Simulation summary

When CaAg$_{7}$Al$_{5}$ in Imm2, No. 44 is calculated with DFT-r2SCAN, the average Bader volume per Ca atom is 13.8 Å3, the average Bader volume per Ag atom is 21.7 Å3 and the average Bader volume per Al atom is 12.7 Å3. We ran r2SCAN+rVV10 on C$_{12}$H$_{10}$HgSe$_{2}$ in P2$_{1}$/c, No. 14 and found that its mean atoms-in-molecules (AIM) charge on Hg is 0.43 e, its mean atoms-in-molecules (AIM) charge on C is -0.07 e, its mean atoms-in-molecules (AIM) charge on H is 0.06 e and its mean atoms-in-molecules (AIM) charge on Se is -0.09 e.